Ti2NbN3 (001) [I4/mmm], t_film = 12.8 Å by WC (remark: doubtful: it includes the strain energy of another functional's geometry) → surface formation energy 1.57 J m-2
NaI [Fm-3m], (001) surface, 12.8 Å film by r2SCAN → surface formation energy 0.13 J m-2